DFT results

LAK on r2SCAN geometries predicts that an O atom (bonded to 2 In and 1 Ga; to 3 In and 1 Ga without the defect; 2.71 Å from the defect) at an O vacancy holding one H (charge -1; as H on metal; the missing O was bonded to 3 In and 1 Ga; nearest metals Ga at 1.9 Å, In at 2.6 Å, In at 2.7 Å, In at 3.1 Å and Ga at 3.2 Å) in amorphous InGaZnO₄ with a low mass density of 5.53 g cm⁻³ (remark: such values missed their lab check; a learned potential made the glass; metals trap two of the electrons, and in HSE06 such forms are almost never as stable as charge +1; includes a lasting rearrangement of the glass) has a ¹⁷O NMR quadrupolar coupling parameter C_Q of 5.02 MHz.